Computed values

Compound  Space group  expt.  Functional  Remark  Result
CdBe2S2Se  R3m  -  HSE06  -  calculated min. direct gap 2.038 eV
Ru3GaGe2  P-6m2  -  HSEsol  doubtful: it includes the strain energy of another functional's geometry  E_rel (reference: P6/mmm ordering, 60% unlike pairs) 105.5 meV/atom
RuGe3O8  Immm  -  r2SCAN  -  magnetic moment 0.17 μ_B/atom
VNb  Pmm2  Nb0.5V0.5 (alloy, Im-3m): Debye temperature 305 K (calorimetric)  PBEsol  -  elastic-constant Debye temperature T_D 240.3 K